Computed values

Q: What does ωB97M(2) with measured sublimation enthalpies give for the reaction of W(CO)6 gas with 3 H2O2 gas to form solid tungsten, 6 CO2(g) and 3 H2(g) (remark: the same calculation in ωB97M-V missed its lab check)?
A: The ΔHr at 298 K is -10.07 eV.